DFT results

Formula & Space group & Case & Theory & Computed minimum direct band gap [eV] \\
\hline
Mg$_{2}$TiSiO$_{6}$ & No. 146 & - & GW (G₀W₀@PBEsol) & 6.025 \\
SnGeO$_{4}$ & No. 14 & +1% biaxial strain in the (001) plane & HSE06@PBE & 2.732 \\